Simulation summary

A pair made of a vacant O site and substitutional La on the Hf site in monoclinic hafnium oxide in P2$_{1}$/c (charge +2, spin 1/2, on the O site with 3 Hf at a mean 2.08 Å, about C1 symmetry, nucleus: Hf with 6 O at 1.98 to 2.13 Å, 2.13 Å from the atom with the most spin) was studied in DD-PBE0 on HSE06 geometries (remark: the isotropic part lacks core polarization), where its ¹⁷⁷Hf isotropic hyperfine parameter a$_{iso}$ equals -23.3 MHz and its ¹⁷⁷Hf anisotropic hyperfine parameter b (A∥ = a + 2b) equals -0.38 MHz.